According to LAK on r2SCAN geometries, an O atom (bonded to 3 In; 3.23 Å from the defect) at an O vacancy holding one H (charge +1; as H on metal; the missing O was bonded to 1 In, 1 Ga and 1 Zn; nearest metals Ga at 2.0 Å, Zn at 2.0 Å, In at 2.5 Å, Zn at 3.2 Å and In at 3.4 Å) in InGaZnO4 in the amorphous phase (remark: such values missed their lab check; a learned potential made the glass) has a ¹⁷O C_Q of 4.66 MHz.
According to LAK on r2SCAN geometries, an O atom (bonded to 2 Ga and 1 Zn; 2.34 Å from the defect) at an O vacancy (charge +2; the missing O was bonded to 2 In and 2 Zn; nearest metals Zn at 1.8 Å, Zn at 2.1 Å, In at 2.3 Å, In at 2.7 Å and Ga at 3.3 Å) in amorphous In-Ga-Zn oxide (In:Ga:Zn = 2:1:1) (remark: such values missed their lab check; a learned potential made the glass; includes a lasting rearrangement of the glass) has a ¹⁷O C_Q of 5.06 MHz.
According to HSE06 on r2SCAN geometries, an O atom (bonded to 3 In; 3.37 Å from the defect) at an O vacancy (charge 0; the missing O was bonded to 4 In; nearest metals In at 1.7 Å, In at 2.3 Å, In at 2.6 Å, In at 2.7 Å and Ga at 3.4 Å) in a-InGaZnO (In:Ga:Zn = 10:1:1) (remark: such values missed their lab check; a learned potential made the glass; it may ionize in a larger cell) has a ¹⁷O C_Q of 5.00 MHz.
At the LAK on r2SCAN geometries level, an O atom (bonded to 2 In and 1 Ga; 3.23 Å from the defect) at interstitial H (charge +1; as a hydroxyl; nearest metals Ga at 2.4 Å, In at 2.7 Å, In at 2.8 Å, Ga at 3.1 Å and Ga at 3.3 Å) in amorphous indium-gallium oxide (1:1 In:Ga) (remark: such values missed their lab check; a learned potential made the glass) shows a ¹⁷O C_Q of 4.80 MHz.
According to LAK on r2SCAN geometries, an O atom (bonded to 3 Ga at 1.84 to 1.96 Å) (the higher in coupling of 2 such) in amorphous gallium-zinc oxide (5:1 Ga:Zn) (defect-free, quenched sample 2) (remark: such values missed their lab check; a learned potential made the glass) has a ¹⁷O C_Q of 4.88 MHz.
According to LAK on r2SCAN geometries, an O atom (bonded to 3 In and 1 Zn; 3.26 Å from the defect) at interstitial H (charge -1; as a hydroxyl; nearest metals In at 2.4 Å, In at 2.5 Å, Ga at 2.6 Å, Zn at 2.7 Å and Zn at 2.8 Å) in a-InGaZnO (In:Ga:Zn = 3:1:2) (remark: such values missed their lab check; a learned potential made the glass; metals trap two of the electrons, and in HSE06 such forms are almost never as stable as charge +1) has a ¹⁷O C_Q of -1.79 MHz.
According to LAK on r2SCAN geometries, an O atom (bonded to 3 Ga at 1.88 to 1.96 Å) in amorphous In-Ga oxide (In:Ga = 1:2) (defect-free, quenched sample 1) (remark: such values missed their lab check; a learned potential made the glass) has a ¹⁷O C_Q of 5.81 MHz.
At the LAK on r2SCAN geometries level, an O atom (bonded to 2 In and 2 Zn at 1.98 to 2.17 Å) in a-InGaZnO (In:Ga:Zn = 5:1:6) (defect-free, quenched sample 3) (remark: such values missed their lab check; a learned potential made the glass) shows a ¹⁷O C_Q of -2.05 MHz.